Computed values

AlIn3N6Sc2 [Amm2], ε_[010] = -3%, uniaxial
functional: DFT (PBEsol)
largest In–ligand distance in the first coordination shell: 2.501 Å
⟨ε⊥⟩: 0.975 %